Simulation summary

We ran PBEsol on hexagonal Co3Zr3Ge2Si (space group P-6) and found that its density ρ is 7.773 g/cm³, its mean nearest-neighbor separation is 2.517 Å, its lattice parameter along the a axis is 6.314 Å, its lattice constant c is 3.860 Å and its ⟨d⟩ from the Zr site to its 15 NNs is 2.956 Å.

We ran PBEsol on tetragonal KNaNiF4 (potassium sodium nickel fluoride) (space group I4mm) (under uniaxial strain of +2% in the [110] direction, other dimensions fixed) and found that its highest spin magnetic moment among all atomic sites is 1.707 μB, its energy relative to the unstrained structure is 0.905 meV atom⁻¹ and its uniaxial normal stress (compression negative) is 1.681 GPa.

When ZrVSe4 (space group Pc) (-0.8% biaxial strain in the (001) plane) is calculated with LDA, the magnetic moment per atom is 0.17 μ_B/atom.

When orthorhombic Sc2InY2N5 (scandium indium yttrium nitride) (space group Immm) is calculated with r2SCAN, the average electron effective mass is 0.35 m_e.

When BaReBi2 (space group I-4m2) is calculated with SevenNet-l3i5 (machine-learned potential), the formation enthalpy is -0.05 eV/atom.

We ran PBE on trigonal ordered Ge0.25Si0.75 (space group P3m1) (+1.6% [0001] uniaxial strain) and found that its lattice parameter along the a axis is 3.895 Å, its lattice constant c is 6.550 Å, its density ρ is 3.028 g/cm³, its mean nearest-neighbor separation is 2.398 Å, its min. Si–1NN distance is 2.388 Å and its maximum first-shell bond length around silicon is 2.468 Å.

When cubic CeOS (space group F-43m) is calculated with PBE, the average electron effective mass is 2.81 m_e.

When orthorhombic FeCoB2 (iron cobalt boride) (space group Pmc2_1) is calculated with r2SCAN, the computed E_gap is 0.00 eV.

We ran LDA on polar orthorhombic HfO2 (space group Pca2_1) (remark: doubtful: it includes the strain energy of another functional's geometry) and found that its formation enthalpy is -3.89 eV/atom. In the lab, HfO2 (monoclinic, P21/c) shows a formation enthalpy of -1144.7 kJ/mol (298 K).

When tetragonal FeSb2 (iron antimonide) (space group I4/mcm) (under uniaxial strain of +1% in the [001] direction, other dimensions fixed) is calculated with PBEsol, the magnetic moment per atom is 0.00 μ_B/atom.

We ran PBE on trigonal CdCu3O4 (cadmium copper oxide) (space group P3m1) and found that its mean atomic volume is 12.9 Å³ per atom.

We ran r2SCAN+D3(BJ) on cubic SrF2 (space group Fm-3m) and found that its computed minimum direct energy gap is 7.791 eV.